* Sr7H12Br2 (P-6, #174): r²SCAN m*_DOS (electrons) 4.1 mₑ, effective density of states in the conduction band at 300 K 2.1e+20 per cm³, energy separation to the next conduction band 0.07 eV, valence-band hole effective mass 3.4 mₑ, mh* (DOS) 6.3 mₑ, effective density of states in the valence band at 300 K 4e+20 per cm³
* Co2RaN2 (I4/mcm, #140): r²SCAN abs(m_spin) on Co (SOC) 0.72 Bohr magnetons
* Ga2Rh6B (Fm-3m, #225): r²SCAN average net Bader charge per Rh atom -0.28 e, average net Bader charge per Ga atom 0.70 e, average net Bader charge per B atom 0.29 e
* In2Pt2Rh4B (I4/mmm, #139): r²SCAN enthalpy of formation -0.44 eV per atom